## bare Ti(0001), ordered monolayer of the carboxylic acid C11H5F17O2 (R-COOH → RCOO* + ½ H2, R = 1H,1H,2H,2H-perfluorodecyl), 2.69 molecules per nm², 1 per cell
rev-vdW-DF2 results
remark: not checked against measurements; r2SCAN+rVV10's magnetism here may be an artefact; a carboxylate has bent over, and binds through its carbon too; without spin, though the layer may be magnetic
average reaction energy per adsorbate (uncoated surface and gas as reference, negative = favourable): -5.65 eV
area-normalised energy of reaction between the uncoated substrate and the vapour (negative when exothermic): -15.2 eV/nm²

## bare (-111)-oriented monoclinic ZrO2 surface, ordered monolayer of the phosphonic acid C6H2F5O3P (R-PO(OH)2 → RPO3H* + H*, R = pentafluorophenyl, H* on a surface anion), surface density 2.25 molecules per nm², 1 in each cell
rev-vdW-DF2 results
remark: not checked against measurements; protons moved, so the layer isn't quite the equation's product
average reaction energy per adsorbate (uncoated surface and gas as reference, negative = favourable): -3.70 eV
area-normalised energy of reaction between the uncoated substrate and the vapour (negative when exothermic): -8.3 eV/nm²

## bare NiAl(110), ordered monolayer of the phosphonic acid C12H24F3O3P (R-PO(OH)2 → RPO3H* + ½ H2, R = 12,12,12-trifluorododecyl), 4.33 molecules per nm², 1 per cell
r2SCAN+rVV10 on rev-vdW-DF2 geometries results
remark: not checked against measurements
average reaction energy per adsorbate (uncoated surface and gas as reference, negative = favourable): -3.36 eV
bare-substrate work function: 4.90 eV

## pristine Ir(111), ordered monolayer of the alcohol C8H18O (R-OH → RO* + ½ H2, R = octyl), surface density 5.24 molecules per nm², 1 in each cell
rev-vdW-DF2 results
remark: not checked against measurements; a thicker slab probably binds a little more strongly
average reaction energy per adsorbate (uncoated surface and gas as reference, negative = favourable): -0.58 eV
area-normalised energy of reaction between the uncoated substrate and the vapour (negative when exothermic): -3.0 eV/nm²

## pristine W(110), ordered monolayer of the phosphonic acid C7H9O3P (R-PO(OH)2 → RPO3H* + ½ H2, R = benzyl), surface density 3.54 molecules per nm², 1 in each cell
r2SCAN+rVV10 on rev-vdW-DF2 geometries results
remark: not checked against measurements
average reaction energy per adsorbate (uncoated surface and gas as reference, negative = favourable): -3.32 eV
bare-substrate work function: 5.02 eV

## hexagonal La2O3, clean (0001) surface, ordered monolayer of the sulfonic acid C18H38O3S (R-SO3H → RSO3* + H*, R = octadecyl, H* on a surface anion), surface density 3.74 molecules per nm², 2 in each cell
optB88-vdW on rev-vdW-DF2 geometries results
remark: not checked against measurements; includes a rearrangement of the surface
average reaction energy per adsorbate (uncoated surface and gas as reference, negative = favourable): -4.76 eV

## bare tetragonal SrTiO3(001), SrO-ended, ordered monolayer of the carboxylic acid C11H5F17O2 (R-COOH → RCOO* + H*, R = 1H,1H,2H,2H-perfluorodecyl, H* on a surface anion), 3.3 molecules per nm², 1 per cell
optB88-vdW on rev-vdW-DF2 geometries results
remark: not checked against measurements
average reaction energy per adsorbate (uncoated surface and gas as reference, negative = favourable): -3.46 eV

## bare Au(111), ordered monolayer of the carboxylic acid C13H10O2 (R-COOH → RCOO* + ½ H2, R = biphenyl-4-yl), 3.43 molecules per nm², 1 per cell
optB88-vdW on rev-vdW-DF2 geometries results
remark: not checked against measurements; without the herringbone reconstruction
average reaction energy per adsorbate (uncoated surface and gas as reference, negative = favourable): -0.60 eV

## pristine Ag(111), ordered monolayer of the carboxylic acid C3H6O2 (R-COOH → RCOO* + ½ H2, R = ethyl), surface density 5.56 molecules per nm², 2 in each cell
BEEF-vdW on rev-vdW-DF2 geometries results
remark: not checked against measurements
average reaction energy per adsorbate (uncoated surface and gas as reference, negative = favourable): -0.09 eV
bare-substrate work function: 4.65 eV

## pristine Pt(111), ordered monolayer of the thiol C11H24OS (R-SH → RS* + ½ H2, R = 11-hydroxyundecyl), surface density 5 molecules per nm², 1 in each cell
optB88-vdW on rev-vdW-DF2 geometries results
remark: not checked against measurements
average reaction energy per adsorbate (uncoated surface and gas as reference, negative = favourable): -2.66 eV

## bare rutile GeO2(110), ordered monolayer of the phosphonic acid C12H27O3P (R-PO(OH)2 → RPO3H* + H*, R = dodecyl, H* on a surface anion), 4.2 molecules per nm², 3 per cell
BEEF-vdW on rev-vdW-DF2 geometries results
remark: not checked against measurements; sensitive to the slab's thickness; not every molecule is bonded to the surface; a proton has passed between the heads, so the equation gives their average form
average reaction energy per adsorbate (uncoated surface and gas as reference, negative = favourable): -2.51 eV

## hydrogen-terminated germanium (111) surface with a single hydrogen atom on every outermost germanium atom, ordered monolayer of the alkene C12H7F17 (Ge-H* + R-CH=CH2 → Ge-CH2CH2R*, R = 1H,1H,2H,2H-perfluorodecyl), surface density 2.41 molecules per nm², 1 in each cell
optB88-vdW on rev-vdW-DF2 geometries results
remark: not checked against measurements
average reaction energy per adsorbate (uncoated surface and gas as reference, negative = favourable): -2.31 eV